LAK on r2SCAN geometries predicts that a Zn atom (neighbours O at 1.96, 1.96 and 2.08 Å; nearest metal Zn at 2.89 Å; 1.95 Å from the defect) at an O vacancy holding one H (charge 0; as H on metal; the missing O was bonded to 1 Ga and 2 Zn; nearest metals Ga at 1.8 Å, Zn at 1.9 Å, Zn at 2.1 Å, Zn at 2.8 Å and Zn at 3.8 Å) in low-density amorphous structure of InGaZnO4 at 5.24 grams per cubic centimetre (remark: a learned potential made the glass; it may ionize in a larger cell; this form is never the stable one in HSE06) has a N_s↑ − N_s↓ in the atom's PAW sphere of 0.056 electrons, a p-projected spin density integrated over the atomic PAW sphere of 0.043 electrons and a d-projected spin population within the atomic PAW sphere of 0.006 electrons.